Computed values

Compound & Case & Functional & Remark & Result \\
\hline
Mo(110), with half a layer of O in threefold hollows (2×1) & surface Mo atom (bonded to 10 Mo, and to O of the adsorbate; 1.2 Å below the adsorbate-free surface's top heavy atom) beside reacted HCOOH (split into CHO2 (on Mo) and H (on O)), coverage 0.89 per nm² & r2SCAN ΔSCF on r2SCAN+rVV10 geometries & other products may be lower & Mo 3d5/2 core-electron binding energy (CEBE) from E$_{F}$ on a scale anchored to one measured line 227.71 eV; Mo 3d5/2 binding energy shift relative to the substrate peak -0.19 eV; initial-state contribution to the Mo 3d5/2 core-level shift relative to the substrate peak -0.08 eV; final-state term of ΔE$_{B}$(Mo 3d5/2) relative to the substrate peak -0.11 eV \\
bare m-HfO$_{2}$(-111) surface & Mo atom (in F5Mo; bonded to 5 F, and to 2 O of the surface) of reacted MoF6 (split into F5Mo (on Hf and O) and F (on Hf)), adsorption density 0.76 nm⁻² & PBEsol ΔSCF on r2SCAN+rVV10 geometries & its lab check passed, but had no case like this; its calibration, in a metal, may not carry over; other products may be lower; less sure, as electrons probably drifted into a level that the hole pulls down; functionals disagree widely; less sure for a transition metal in a compound & E$_{B}$(Mo 3d5/2) (adsorbate-free surface E$_{vac}$ = 0, calibrated to one experimental line) 239.08 eV \\
bare W(110) & Mo atom (in F5Mo; bonded to 5 F, and to 2 W of the surface) of the adsorbed product of the step MoF6 → MoF5* + F*, coverage 0.88 per nm² & RPBE ΔSCF on r2SCAN+rVV10 geometries & its lab check passed, but had no case like this; its calibration, in a metal, may not carry over; the product may have lower forms; about the mean of a spin-split line; less sure for a transition metal in a compound & Mo 3d5/2 core-electron binding energy (CEBE) from E$_{F}$ on a scale anchored to one measured line 228.75 eV \\